First-principles data

| crystal | symmetry | case | functional | remark | result |
|---|---|---|---|---|---|
| (110)-oriented Zr$_5$VRu$_4$ surface | #123 | t$_{film}$ = 4.6 Å | HSE06 | not the ground state; doubtful: it includes the strain energy of another functional's geometry | surface energy γ 2.06 J/m2 |
| Zr$_3$Au$_2$Al | #227 | Mo$_\text{Zr}$, 1 in every 12 substituted | SevenNet-0 (machine-learned potential) | - | substitutional energy 0.74 eV |
| (100)-oriented Mg$_3$Ru surface | #139 | t$_{film}$ = 10.2 Å | r²SCAN+SOC | doubtful: it includes the strain energy of another functional's geometry | surface energy γ 1.13 J/m2 |
| SnS$_2$ | #141 | Be$_\text{Sn}$, 1 in every 8 substituted | MACE-MPA-0 (machine-learned potential) | - | substitutional energy 0.88 eV |
| Hg6TeSSe4 | Cm | - | PBEsol | - | bulk modulus B$_0$ 50 GPa |
| MgTiN2 | R-3m | (11-20) surface, 7.5 Å film | HSE06 | - | ionization energy 4.63 eV |
| FrAt | #221 | V$_\text{Fr}^{0}$, 32-atom simulation cell | HSE06 | - | calculated width of the largest electronic gap close to E$_F$ 3.436 eV; calculated energy separation between the highest filled and lowest empty states 0.000 eV |
| (110)-oriented V$_3$Mo surface | #225 | t$_{film}$ = 8.5 Å | HSE06 | - | calculated band gap E$_g$ 0.00 eV |
| Y$_3$GeC | #63 | V$_\text{Ge}^{0}$, 30-atom supercell, referenced to the pure elements | PBEsol | - | formation energy 2.73 eV |
| (10-10)-oriented MgSc$_4$PtCu$_2$ surface | #166 | t$_{film}$ = 5.4 Å | r²SCAN+D3(BJ)-ATM | doubtful: it includes the strain energy of another functional's geometry | surface energy γ 1.60 J/m2 |
| Ti$_6$Sn$_2$O | #164 | - | SevenNet-l3i5 (machine-learned potential) | - | min. optical phonon freq. at Γ (imag. as negative) 92.70 cm-1 |
| ordered Hf$_5$Zn$_2$Al$_{0.5}$Ga$_{0.5}$ | #65 | - | HSE06 | - | calculated band gap E$_g$ 0.00 eV |
| Y$_3$Sn$_7$ | #65 | V$_\text{Sn}^{0}$ (site 3 of 4), 30-atom simulation cell | HSE06 | - | density of states N(E) averaged over approximately E$_F$ ± 0.4 eV 0.332 states/eV per atom |
| CuGe$_2$As$_3$ | #44 | - | LDA | - | volume per atom 21.3 Å³ per atom |
| BaSrHfZrO6 | P21 | Sc substituting for Ba, 1 in 4 | r2SCAN | - | calculated width of the largest electronic gap close to E$_F$ 4.048 eV; calculated energy separation between the highest filled and lowest empty states 0.055 eV |
| Pb4S3Se | P-1 | neutral Se-on-S antisite (site 2 of 4), 32-atom cell, from the pure elements | HSE06 | doubtful: it includes the strain energy of another functional's geometry | formation energy -0.09 eV |
| TaNbW2Se8 | P3m1 | In substituting for W (site 2 of 2), 1 in 8 | r²SCAN+rVV10 | - | lattice parameter along the a axis 3.418 angstrom; length of lattice vector c 25.95 angstrom; mean dopant-site bond length (CN = 6) 2.678 angstrom; relative change in volume per atom 1.981 % |
| M'-type GdTaO$_4$ | - | Sn$_\text{Ta}$, 1 in every 4 substituted | vdW-DF2 | - | net μ$_{spin}$ per cell 27 μB; largest local spin magnetic moment μ$_{spin}$ 6.744 μB |
| (001)-oriented ScAg$_2$Zn surface | #63 | t$_{film}$ = 9.2 Å | LDA | - | vacuum work function 4.01 eV |
| (100)-oriented W$_2$Mo$_8$Cr surface | #12 | t$_{film}$ = 7.6 Å | r²SCAN+rVV10 | - | surface energy γ 4.09 J/m2 |
| (100)-oriented Mo$_3$Al$_8$ surface | #12 | t$_{film}$ = 9.0 Å | HSE06 | - | vacuum work function 4.04 eV |
| Zr$_2$V$_3$Ir | #166 | - | r2SCAN | - | ΔH$_f$ -0.48 eV atom⁻¹ |
| ScZrTaO$_6$ | #102 | Sc$_\text{Zr}^{0}$, 36-atom simulation cell | r2SCAN | - | avg. 1NN radial relaxation around the defect (+ outward, − inward) 0.013 angstrom; largest host-atom relaxation distance 0.061 angstrom |
| CrMn$_2$Ga | #123 | - | PBEsol | doubtful | elastic stiffness coefficient c$_{12}$ 149.1 GPa; elastic stiffness coefficient c$_{13}$ 183.6 GPa; elastic stiffness coefficient c$_{33}$ 309.1 GPa; elastic stiffness coefficient c$_{44}$ 102.8 GPa; largest local spin magnetic moment μ$_{spin}$ 0.654 μB; ν$_{VRH}$ 0.313 |
| Ni$_2$In$_3$Bi | #42 | - | r2SCAN | - | lattice parameter along the a axis 5.501 angstrom; unit cell dimension b 9.101 angstrom; length of lattice vector c 9.224 angstrom; mass per unit volume 9.649 g/cm³; mean distance to the closest neighbouring atom 2.745 angstrom; average distance d$_{avg}$ from Bi to the 15 nearest atoms 3.214 angstrom |
| Cd2Hg2STe3 | Cm | - | r2SCAN | - | ΔH$_f$ -0.38 eV atom⁻¹ |
| NaReO4 | I41/a | (001) surface, 8.7 Å film | r2SCAN | - | mean distance to the closest neighbouring atom 1.863 angstrom; film thickness t from the outermost nuclear positions 7.834 angstrom; shortest interatomic contact 1.731 angstrom |
| Tl$_2$Cu$_2$GeTe$_4$ | #42 | - | PBEsol | without LO-TO splitting | highest optical phonon frequency at Γ 210 cm-1 |
| TiNbZn2 | P4/mmm | - | HSEsol | - | density of states N(E) averaged over approximately E$_F$ ± 0.4 eV 0.480 states/eV per atom |
| (11-20)-oriented InBSb$_2$ surface | #156 | t$_{film}$ = 4.0 Å | BEEF-vdW | - | surface energy γ 0.16 J/m2 |
| In3AlAs2Sb2 | Cm | Te substituting for Sb (site 3 of 4), 1 in 8 | HSE06 | doubtful | substitutional energy 0.19 eV |
| AgFeZr$_2$F$_{11}$ | #12 | Lu$_\text{Zr}$, 1 in every 4 substituted | WC | - | net μ$_{spin}$ per cell 9 μB; largest local spin magnetic moment μ$_{spin}$ 3.962 μB |